Mo, (111) slab, thickness ≈ 8 Å, Nb substituted for the outermost Mo by AM05 => work function Φ 3.51 eV
TaSiC2 [R3m], (11-20) surface, 4.8 Å film by PBE => work function Φ 4.24 eV
Al$_{3}$NP$_{2}$ [P3m1, #156], Ge dopant on a N site, 1 of 4 replaced by PBE => theoretical occupied-unoccupied gap 0.000 eV
2H-WS$_{2}$ [P6$_{3}$/mmc, #194], neutral interstitial O atom, (0001)-oriented, in-plane biaxial strain of +2%, supercell size 24 atoms by PBE+D3(BJ) => largest atomic shift in the host crystal 0.302 Å
Al$_{4}$B$_{4}$AsP$_{5}$Sb$_{2}$ [P1, #1] by SevenNet-0 (machine-learned potential) => formation enthalpy -0.13 eV per atom
SnGe$_{2}$SSe$_{2}$ [P3m1, #156] by PET-OMAD-S (machine-learned potential) (remark: without LO-TO splitting) => highest Γ-point phonon frequency 225 1/cm
ordered InSb$_{0.25}$P$_{0.75}$ [P-43m, #215], neutral vacancy on the In sublattice, supercell of 32 atoms by B3LYP (remark: doubtful) => net spin magnetisation per cell 0.000 Bohr magnetons, largest local magnetic moment (spin contribution) 0.000 Bohr magnetons
Mg2SiO4 [Fd-3m] by HSE06+D4 => theoretical maximum bandgap in the neighbourhood of the Fermi energy 6.625 eV, theoretical occupied-unoccupied gap 6.625 eV; vs experiment: Mg2SiO4 (forsterite, Pnma): band gap = 7.8 eV